Simulation summary

trigonal Ba3Tm2OsO9 (space group P-3m1)
functional: r2SCAN meta-GGA
formation energy per atom: -2.97 eV/atom